First-principles data

Nb5Bi (space group Cmmm, no. 65) was studied in PET-MAD-S 1.6 (machine-learned potential), where its modulus of rigidity (Hill average) equals 42.82 GPa, its Hill-averaged Young's modulus equals 116.8 GPa, its Poisson's ratio (Hill) equals 0.363, its polycrystalline longitudinal elastic wave velocity vl equals 4.519 km s⁻¹, its vt (polycrystal) equals 2.094 km s⁻¹ and its θD from the mean sound velocity equals 262.8 K.
V4Co2Ni3 (space group Fmm2, no. 42) was studied in PET-OMat-S (machine-learned potential), where its modulus of rigidity (Hill average) equals 64.67 GPa, its Hill-averaged Young's modulus equals 175.7 GPa, its ω_max(Γ) of the simulation cell equals 309.5 cm-1, its mixing enthalpy with respect to I4/mmm V4Co5 and I4/mmm V4Ni5 equals 6.225 meV/atom, its Poisson's ratio (Hill) equals 0.358 and its polycrystalline longitudinal elastic wave velocity vl equals 6.104 km s⁻¹.